DFT results

reaction Ru(CH2CHCHCH2)(PhEt)* → Ru(PhEt)* + CH2CHCHCH2* on Ru(0001) precovered with 1.3 PhEt per nm², 1.59 nm² cell, PhEt: ethylbenzene / r²SCAN+rVV10//rev-vdW-DF2 (remark: the same calculation in rev-vdW-DF2 missed its lab check on clean surfaces' barriers; an adsorbate's ring lies on the surface, and has nearly left its metal; the barrier may be far too high, as the path may not begin at the reactant's lowest pose; DFT didn't follow the whole path) / Ea from the adsorbed reactant 0.49 eV
N2H4* dissociation to NH2NH* + H* on PF3/Ir(111) with 2.9 PF3 species/nm², 1.03 nm² cell / RPBE//rev-vdW-DF2 / Ea from the adsorbed reactant 0.84 eV / Ea of the reverse step, with the products adsorbed apart as the reference 0.93 eV / ΔETS relative to the clean surface (gas-phase reference for both) 0.10 eV
surface reaction CH₃CH₂OH* → CH₃CHOH* + H* over Rh(111) in the presence of 1.9 adsorbed acac groups per nm², 1.57 nm² cell, acac: acetylacetonate / r²SCAN+rVV10//rev-vdW-DF2 (remark: the same calculation in rev-vdW-DF2 missed its lab check on clean surfaces' barriers; the slab's lower magnetic state isn't used) / Ea from the adsorbed reactant 0.88 eV / Ea of the reverse step, with the products adsorbed apart as the reference 0.68 eV